First-principles data

Formula & System & Theory & Remark & Si 2p3/2 photoelectron binding-energy shift ΔE$_{b}$, taking Si bonded to 3 H and N in gaseous SiH$_{3}$(NSi$_{2}$H$_{6}$) as zero [eV] \\
\hline
HfO$_{2}$(001) (monoclinic, clean surface) & Si atom (bonded to 3 H and N, and to O and Hf of the surface) of intact adsorbed trisilylamine, adsorbed at a surface density of 0.95 × 10¹⁴ per cm² & PBEsol ΔSCF on r²SCAN+rVV10 geometries & not checked against measurements; the surface is metastable, as it has a lower form; at best metastable, as a reacted form is lower; a bond of the surface opens & 0.00 \\